{"formula": "tetragonal Pt2SrZn4", "sg": "P42/mnm", "xc": "r2SCAN meta-GGA", "formation energy per atom [eV per atom]": -0.63}
{"formula": "monoclinic C4N3Ti8", "sg": "C2/m", "case": "(001) slab", "xc": "r2SCAN meta-GGA", "surface formation energy [J m-2]": 1.79}
{"formula": "monoclinic Ag2Ga2S3Se", "sg": "C2", "xc": "r2SCAN meta-GGA", "theoretical minimum direct band gap [eV]": 1.37}
{"formula": "cubic BLuRh3", "sg": "Pm-3m", "xc": "r2SCAN meta-GGA", "modulus of rigidity (G) [GPa]": 100, "modulus of elasticity [GPa]": 258}
{"formula": "tetragonal Cu16N32P15Sb", "sg": "I-4", "xc": "r²SCANh", "magnetization M [μB/atom]": 0.00}
{"formula": "Mg2HgS3", "sg": "Cmc21", "xc": "HSE06 hybrid DFT", "theoretical minimum direct band gap [eV]": 3.03, "theoretical fundamental gap including spin–orbit effects [eV]": 3.01}
{"formula": "tetragonal Bi2ClLuO4", "sg": "P4/mmm", "xc": "r²SCAN+D4", "ρ_calc [g/cm^3]": 8.86, "energy relative to competing phases [meV per atom]": -60}
{"formula": "orthorhombic Cs2P4SnZn3", "sg": "Ibam", "xc": "r²SCAN+rVV10", "theoretical bandgap energy [eV]": 0.47}
{"formula": "Sc32AuSb31", "sg": "Im-3m", "xc": "r2SCAN meta-GGA", "remark": "the magnetic order is undecided", "maximum atomic magnetic moment μ_max [Bohr magnetons]": 0.17, "magnetisation μ0M [T]": 0.05, "absolute value of the spin polarization at EF [%]": 46, "min(E_non-FM) − EFM [meV per magnetic atom]": 0.0}
{"formula": "rhombohedral GaInO4Zn", "sg": "R3m", "case": "(10-17) slab", "xc": "r2SCAN meta-GGA", "remark": "may be polar", "surface formation energy [J m-2]": 1.57}
{"formula": "iridarsenite (As2Ir)", "sg": "P21/c", "xc": "r²SCAN+rVV10", "modulus of rigidity (G) [GPa]": 113, "modulus of elasticity [GPa]": 279}
{"formula": "triclinic FKO10Si4Sr2", "sg": "P-1", "xc": "r2SCAN meta-GGA", "atomic volume [Å³ per atom]": 14.2}